Simulation summary

Ag2ZrTeO6 (space group R-3), (11-23) surface by r²SCAN → specific surface energy 1.07 J m-2
Al2 Ge1 Mg1 N4(100) surface (space group Pmn2_1) by r²SCAN → specific surface energy 2.20 J m-2
TiVGeC (space group P-3m1), (10-10) surface by r²SCAN → specific surface energy 1.81 J m-2
CsAg3Te3 (cesium silver telluride) (space group C2/m), (100) surface plane by r²SCAN (remark: perhaps lowered by a distortion) → specific surface energy 0.19 J m-2